DFT results

PBEsol+D3(BJ) gives gray Se (ε_[11-20] = -0.75%, uniaxial) (remark: doubtful: it relaxed to a cell whose proportions differ from the given one's by over 8%) a strain energy E_s of 0.264 meV per atom and a uniaxial stress σ (positive in tension) of -0.296 GPa. PBE+D3(BJ) predicts that cuprite Cu2O (+3% biaxial strain parallel to (111)) (remark: doubtful: it includes the strain energy of another functional's geometry) has a strain energy E_s of 3.715 meV per atom. MACE-MPA-0 (machine-learned potential) predicts that MnCoGeSi [P21] (+1% biaxial strain in the (001) plane) has a strain energy E_s of 2.137 meV per atom and a half-trace of the in-plane stress tensor (compression negative) of 2.815 GPa. SevenNet-l3i5 (machine-learned potential) gives trigonal ordered In0.25Sc0.25Al0.5N [P3m1] (+2% biaxial strain parallel to (10-10)) a strain energy E_s of 8.504 meV per atom and a half-trace of the in-plane stress tensor (compression negative) of 5.211 GPa.